At the DFT-PBE level, ZrSBr (Pmmn, orthorhombic) (wavelength: 633, thickness: 10) shows a smallest principal value of ħω_p of 0.09 eV, an optical transmission window width above the lowest-energy plasmon of 0.33 eV, an optical reflectivity at a wavelength of 633 nm of 34 %, a plasmonic figure of merit −ε′/ε″ at 633 nm of 0.00, a CIE 1976 lightness (L*) of 53 and an a* of 13.

At the LDA, of the electrons alone, at long wavelengths level, Sc2ZrO5 (P-1) shows an index of refraction of 2.225 and a linear birefringence of 0.037.

According to r2SCAN+rVV10, KSi4(SeH)3Se7 (P-1, triclinic) has a formation energy of -0.47 eV per atom.

At the DFT (r2SCAN) level, Cs2Pd3PtH2 (R-3m, rhombohedral) shows a density of 8.66 g/cm3, a signed distance to the hull of all other phases (positive above) of 91 meV per atom and an atomisation energy per atom of 3.17 eV per atom.